Simulation summary

When K2LiAs in R3m is calculated with LDA, the formation energy from the elements is -0.45 eV per atom.

When BaMgNF in P4/nmm is calculated with PET-MAD-S 1.6+D3(BJ) (machine-learned potential) (remark: without LO-TO splitting), the highest phonon wavenumber at q = 0 (without LO–TO splitting) is 511 cm^-1.

We ran r2SCAN on strontium metavanadate in C2/m (under an applied pressure of 4 GPa) and found that its maximum first-shell O–neighbour separation r$_{max}$ is 2.068 angstrom and its volume change is -4.945 %.

When Cr$_2$Mn in Cmcm ((010) biaxial strain, ε = +1.6%) is calculated with PBEsol, the mean atomic volume is 11.1 Å³ per atom.

We ran WC on NbSi$_4$V$_4$ in I4/m (remark: doubtful: it includes the strain energy of another functional's geometry) and found that its formation energy from the elements is -0.13 eV per atom.

We ran r2SCAN on BiNb$_2$O$_8$Sb in P-1 and found that its mean atomic volume is 13.9 Å³ per atom.

We ran PBEsol on NbRh7 in Fm-3m and found that its formation energy from the elements is -0.25 eV per atom.

When YC$_3$O$_6$H$_3$ in R3m is calculated with PBEsol, the formation energy from the elements is -1.50 eV per atom.

When SrCuO2 in Cmcm is calculated with BEEF-vdW, the mean atomic volume is 14.2 Å³ per atom.

When Al2TeSe4 in I4/m (+2% biaxial strain in the (001) plane) is calculated with DD-r2SCANH, the theoretical bandgap energy is 2.38 eV.

When β-tellurium(VI) oxide (-4.5% (11-20) biaxial strain, out-of-plane dimension fixed) is calculated with optB88-vdW, the E(ε) − E(0) is 47.60 meV/atom and the average of the two in-plane principal stresses (tension taken as positive) is -15.26 GPa.

When B$_4$BiPSb$_2$ in R3m is calculated with r2SCAN0, the theoretical direct band gap is 1.764 eV.